Computed values

The reaction O-H* + HfCl4 → O-HfCl3* + HCl at a full inhibitor layer of (dimethylamino)trimethylsilane (bound by SiMe3(NMe2) + H* → SiC3H9* + C2H7N; 3.0 per nm²) on hydroxylated (-111) surface of monoclinic ZrO2, with 4.5 bridging OH groups per nm² (1.33 nm² cell) was studied in optB88-vdW//r2SCAN+rVV10 (remark: not checked against measurements; the separated products may be too high), where its reaction energy (from the separated reactants to the separated products) equals 1.92 eV.

A single Al vacancy at a mixed ⟨c+a⟩ TD in AlN [No. 186] (Burgers vector 1/3⟨11-23⟩, line along [0001], glide plane (1-100), lowest core structure found, one defect per 10.0 Å of line) was studied in HSE06 on r2SCAN geometries (remark: the same calculation in r2SCAN missed its lab check in Si; the core shifts or is rebuilt, so it depends on the defects' spacing; may not be converged with the cell's size), where its binding energy to the dislocation (positive if they attract, Fermi level at mid-gap, charge -1 at the core and -2 in the bulk) equals 6.06 eV, its binding energy to the dislocation (positive if they attract, charge +1) equals 7.35 eV, its binding energy to the dislocation (positive if they attract, charge 0) equals 6.32 eV, its binding energy to the dislocation (positive if they attract, charge -1) equals 6.51 eV and its binding energy to the dislocation (positive if they attract, charge -3) equals 4.49 eV.

gaseous Sc(OH)2⁻ (singlet, anion of: dihydroxoscandium) was studied in ωB97X-D3(BJ), where its zero-point energy equals 0.633 eV, its lowest harmonic wavenumber equals 97 cm-1 and its highest harmonic wavenumber equals 4029 cm-1.

the gas-phase dissociative electron attachment e⁻ + SOCl → SCl⁻ + O was studied in ωB97M-V//ωB97X-D3(BJ) (remark: not checked against measurements), where its thermochemical threshold energy at 0 K equals 2.29 eV.

Within HSE06 hybrid DFT, V_O near the a-Al2O3/a-InGa3Zn2O8 interface (0.3 Å into the amorphous InGa3Zn2O8 from interface 1, total charge 0, reaction: the O vacancy + H2 → 2 H on its cations) (remark: one path at one site in one model; the products have a lower arrangement; not checked against measurements) is found to have a reverse barrier of 0.79 eV and a reaction energy (final less initial state) of 0.61 eV.

Within rev-vdW-DF2 + harmonic transition-state theory, outward migration of nitrogen at Mo(110) (1.8 N atoms/nm², from its most stable site 2.15 to 4.3 Å deep to that up to 2.15 Å deep) is found to have a log10 of the rate constant in s⁻¹ (200 °C) of 1.1, a log10 of the rate constant in s⁻¹ (300 °C) of 3.1 and a log10 of the rate constant in s⁻¹ (400 °C) of 4.6.

Within r2SCAN-D4//ωB97X-D3(BJ), the gas-phase DI process e⁻ + SiCl3(NH2) → 2e⁻ + SiCl3⁺ + NH2 (remark: not checked against measurements) is found to have a thermochemical threshold energy at 0 K of 12.34 eV.

Within ωB97X-D3(BJ), the transition state of the gas-phase oxygen transfer CuCl + N2O → CuOCl + N2 (triplet path, step 2 of 2) is found to have a N-O distance (bond that the reaction breaks) of 1.51 Å, a N-O Mayer bond order (bond that the reaction breaks) of 0.76, a Cu-O distance (bond that the reaction forms) of 1.80 Å and a Cu-O Mayer bond order (bond that the reaction forms) of 0.86.

the gas-phase ion-pair formation e⁻ + ZnH(OMe) → Zn(OMe)⁺ + H⁻ + e⁻ was studied in B2GP-PLYP-D3(BJ)//ωB97X-D3(BJ) (remark: not checked against measurements), where its thermochemical threshold energy at 0 K equals 11.20 eV.

Within ωB97M-V without VV10//ωB97X-D3(BJ), gaseous W(OH)4 (name: tetrahydroxotungsten) (remark: not checked against measurements) is found to have a mean static electronic polarizability of 9.68 Å³.

Ta on Li's site in ferroelectric LiNbO3 [R3c] was studied in HSE06 hybrid DFT, where its emission width at 300 K (hole capture at charge +3) equals 0.58 eV.

Within r2SCAN+rVV10, wurtzite GaN containing 8.33 at.% gadolinium relative to total cations ((0001) film at -1% biaxial strain, one quasi-random Ga44Gd4N48 cell, single domain) (remark: not checked against measurements) is found to have a piezoelectric constant e33 of 0.88 C/m², a piezoelectric constant e31 of -0.57 C/m², a piezoelectric constant e15 of -0.38 C/m² and a piezoelectric constant e31,f of a clamped film of -0.86 C/m².